Simulation summary

1. Ca3BiSb in Pmmn: r2SCAN+rVV10 CBM effective mass 0.73 m_0
2. Li2CoO3 in C2/m: r2SCAN+U E_form -1.68 eV/atom
3. U2Co2In in P4/mbm: r2SCAN Drude plasma frequency 3.06 eV, root-mean-square Fermi velocity 2.41 ×10⁵ m/s, product of resistivity and mean free path 15.0 ×10⁻¹⁶ Ω m², lowest free-carrier plasma energy 2.94 eV, maximum plasma frequency 3.28 eV, best-axis ρλ 12.7 ×10⁻¹⁶ Ω m²
4. PrNiSi2 in Cmcm: r2SCAN V_zz(Ni) -0.90 ×10²¹ V/m², quadrupole asymmetry parameter for nickel 0.88, Ni quadrupolar coupling magnitude 3.54 MHz, highest ν_NQR(Ni) 1.99 MHz
5. Cs3Sn2Cl7 in I4/mmm: r2SCAN+rVV10 E_form -1.80 eV/atom
6. Zr2Zn3Ga in Fmmm: r2SCAN elastic constant C44 90.4 GPa, elastic constant C55 93.4 GPa, elastic constant C66 92.1 GPa
7. TiW2Se2S4 in P3m1: r2SCAN+rVV10 number of 3d electrons per titanium atom in filled states 2.8, mean energy of the filled titanium 3d states measured from the Fermi level -2.55 eV, number of 5d electrons per tungsten atom in filled states 4.9, mean energy of the filled tungsten 5d states measured from the Fermi level -3.88 eV, number of 4p electrons per selenium atom in filled states 4.4, mean energy of the filled selenium 4p states measured from the Fermi level -2.91 eV
8. La2Ni9In in Cmmm: r2SCAN logarithmic volume derivative of the magnetic moment 2.69, bulk modulus of elasticity 135 GPa
9. Hf3Pt3As4 in I-43d: r2SCAN bulk modulus B_0 160 GPa
10. La2Ni3AuSi4 in P-4m2: r2SCAN Drude plasma frequency 4.39 eV, root-mean-square Fermi velocity 5.31 ×10⁵ m/s, product of resistivity and mean free path 13.8 ×10⁻¹⁶ Ω m², lowest free-carrier plasma energy 3.12 eV, maximum plasma frequency 4.90 eV, best-axis ρλ 11.2 ×10⁻¹⁶ Ω m²
11. NaAg2SnF8 in P2/m: r2SCAN+rVV10 V_zz(Na) -1.95 ×10²¹ V/m², quadrupole asymmetry parameter for sodium 0.45, Na quadrupolar coupling magnitude 4.90 MHz, highest ν_NQR(Na) 2.53 MHz, V_zz(Ag) -8.10 ×10²¹ V/m², quadrupole asymmetry parameter for silver 0.98
12. Ba5Zn4Al in P4/mmm: r2SCAN computed band gap E_g 0.00 eV
13. SrLa8Ir4 in C2/m: r2SCAN E_form -0.63 eV/atom
14. KCdAcBr6 in P-31c: r2SCAN+rVV10 nearest-neighbour Cd–Br distance 2.79 Å, nearest-neighbour Ac–Br distance 3.04 Å, nearest-neighbour K–Br distance 3.23 Å
15. V3Co5 in Cmmm: r2SCAN Im ε_inter at ħω = 0.5 eV 62, Im ε_inter at ħω = 0.75 eV 39, Im ε_inter at ħω = 1 eV 35, Im ε_inter at ħω = 1.25 eV 32, Im ε_inter at ħω = 1.5 eV 33, Im ε_inter at ħω = 2 eV 29
16. Pb2NiPdO6 in R3: r2SCAN+U mean Bader atomic volume of lead 16.8 Å3, mean Bader atomic volume of nickel 9.0 Å3, mean Bader atomic volume of palladium 11.1 Å3, mean Bader atomic volume of oxygen 11.8 Å3
17. YPdTl in P-62m: r2SCAN ρλ along the worst axis 31.0 ×10⁻¹⁶ Ω m²
18. Sc7Ag2Te2 in Imm2: r2SCAN mean Bader atomic volume of scandium 14.9 Å3, mean Bader atomic volume of silver 38.2 Å3, mean Bader atomic volume of tellurium 38.1 Å3
19. AgZnCo2F8 in Cmmm: r2SCAN+U shifted to the HSE06 gap zero-frequency electronic refractive index 1.92, high-frequency dielectric constant 3.70, RI at 589 nm 1.72, long-wavelength Δn 0.199, birefringence value (Δn) at λ = 589 nm 1.065, direct-transition absorption onset at α = 1 × 10⁴ cm⁻¹ 1.25 eV
20. CdZnSn2As4 in I-4: r2SCAN+rVV10 energy offset between the first and second valence bands 0.00 eV
21. ZrPd3Ge2 in Pmc21: r2SCAN computed band gap E_g 0.00 eV
22. InZrTe2 in R3m: r2SCAN+rVV10 E_form -0.72 eV/atom
23. NiRh2Ir in P4mm: r2SCAN mean Bader atomic volume of nickel 9.9 Å3, mean Bader atomic volume of rhodium 13.7 Å3, mean Bader atomic volume of iridium 15.1 Å3
24. Na3Ca(CO3)(PO4) in P21/m: r2SCAN nearest-neighbour C–O distance 1.29 Å, nearest-neighbour P–O distance 1.54 Å, nearest-neighbour Ca–O distance 2.26 Å, nearest-neighbour Na–O distance 2.33 Å
25. Ni2Pd13 in P-1: r2SCAN elastic constant C45 20.8 GPa, elastic constant C46 0.7 GPa, elastic constant C56 -0.8 GPa
26. C2H18MnN2O12S2 in P-1: r2SCAN+U+rVV10 local magnetic moment on Mn 4.30 μ_B
27. FeAuBr3Cl in P1: r2SCAN+U+rVV10 splitting between the top valence band and the next same-spin band 0.43 eV
28. Zr3Sn in Pmmn: r2SCAN optical dielectric constant (real part, 633 nm) 2.5, imaginary relative permittivity (2nk) at 633 nm 23
29. Ir2TiSi in Cmcm: r2SCAN average Bader charge of Ir -1.29 e, average Bader charge of Ti 1.58 e, average Bader charge of Si 1.01 e
30. Cs2U3PuO12 in R-3m: r2SCAN+U absolute difference between majority- and minority-spin VBM energies 0.75 eV, energy separation between the spin-up and spin-down conduction band minima 0.02 eV
31. HfZrTi in P-6m2: r2SCAN 5d-projected local density of states at the Fermi level per eV per hafnium atom 0.57, 4d-projected local density of states at the Fermi level per eV per zirconium atom 0.71, 3d-projected local density of states at the Fermi level per eV per titanium atom 0.95
32. RbNTeO3F4 in P-1: r2SCAN E_form -1.68 eV/atom